Calculated properties

Crystal & Symmetry & Functional & Result & measured \\
\hline
rock salt ThN & - & the RPA on formation and cohesion (on r2SCAN's orbitals) & energy of formation from the elements within the RPA -1.50 eV/atom & formation enthalpy = -378.7 kJ/mol (cubic, 298 K) \\
MnP-type WP & Pnma & the RPA on formation and cohesion (on r2SCAN's orbitals) & energy of formation from the elements within the RPA -0.39 eV/atom; cohesive energy E$_{coh}$ from ACFDT-RPA 6.27 eV/atom & - \\
ordered Ni$_3$Ge$_{0.5}$Si$_{0.5}$ & Fm$\bar{3}$m & the RPA on formation and cohesion (on r2SCAN's orbitals) & energy of formation from the elements within the RPA -0.29 eV/atom; cohesive energy E$_{coh}$ from ACFDT-RPA 4.53 eV/atom & - \\
Mg$_2$Hg & P4/nmm & the RPA on formation and cohesion (on r2SCAN's orbitals) & energy of formation from the elements within the RPA -0.15 eV/atom; cohesive energy E$_{coh}$ from ACFDT-RPA 1.20 eV/atom & Mg2Hg (phase not stated): formation enthalpy = -79.9 kJ/mol (298 K, Knudsen effusion mass spectrometry) \\